r²SCAN shifted to the HSE06 gap predicts that Na2Mn2VSe4 (C2/m, monoclinic) has a refractive index extrapolated to infinite wavelength of 2.42, a high-frequency dielectric constant of 5.84, a n(589 nm) of 2.60, a birefringence Δn at long wavelengths of 0.222, a birefringence (λ = 589 nm) of 0.315 and a photon energy at which the direct absorption coefficient reaches 1 μm⁻¹ of 2.68 eV.
r²SCAN+rVV10 shifted to the HSE06 gap predicts that HgZn3Te4 (Pmn21, orthorhombic) has a refractive index extrapolated to infinite wavelength of 2.85, a high-frequency dielectric constant of 8.10, a n(589 nm) of 3.22, a birefringence Δn at long wavelengths of 0.035, a birefringence (λ = 589 nm) of 0.097 and a photon energy at which the direct absorption coefficient reaches 1 μm⁻¹ of 1.73 eV.
r²SCAN shifted to the HSE06 gap predicts that SrNb(PO4)2 (C2/m, monoclinic) has a refractive index extrapolated to infinite wavelength of 1.74, a high-frequency dielectric constant of 3.02, a n(589 nm) of 1.77, a birefringence Δn at long wavelengths of 0.061, a birefringence (λ = 589 nm) of 0.076 and a photon energy at which the direct absorption coefficient reaches 1 μm⁻¹ of 2.44 eV.
r²SCAN+rVV10 shifted to the HSE06 gap predicts that Cs3ZnCl5 (I4/mcm, tetragonal) has a refractive index extrapolated to infinite wavelength of 1.66, a high-frequency dielectric constant of 2.74, a n(589 nm) of 1.68, a birefringence Δn at long wavelengths of 0.001, a birefringence (λ = 589 nm) of 0.001 and an Abbe's number of 49.